Calculated properties

At the r2SCAN meta-GGA level, Ag$_4$LaMg$_2$Sc [R$\bar{3}$m, No. 166] shows a reflectance (450 nm) of 52 %, a reflectance (550 nm) of 58 %, a reflectance (633 nm) of 58 % and a reflectance (650 nm) of 58 %. According to r2SCAN meta-GGA, C$_3$Sb$_4$Sc$_{10}$ [I4/mmm, No. 139] has a reflectance (450 nm) of 36 %, a reflectance (550 nm) of 31 %, a reflectance (633 nm) of 29 % and a reflectance (650 nm) of 29 %. According to r2SCAN meta-GGA, MgZrGaAl [Pmmm] has a reflectance (450 nm) of 53 %, a reflectance (550 nm) of 54 %, a reflectance (633 nm) of 50 % and a reflectance (650 nm) of 50 %. According to r2SCAN meta-GGA, ZrAuZn [P-6m2] has a reflectance (450 nm) of 56 %, a reflectance (550 nm) of 59 %, a reflectance (633 nm) of 61 % and a reflectance (650 nm) of 61 %.